First-principles data

Within HSE06 hybrid DFT, monoclinic MgMn5SSe5 (space group #8) (in the unit cell of Ca5MgSSe5) is found to have a net magnetization of 2.08 μ_B/atom.